Computed values

compound & symmetry & method & mean Bader charge on thallium atoms [e] & mean Bader charge on gadolinium atoms [e] & mean Bader charge on phosphorus atoms [e] & mean Bader charge on sulfur atoms [e] \\
\hline
TlGdP2S6 & P21 & r2SCAN+rVV10 & 0.68 & 1.96 & 1.38 & -0.90 \\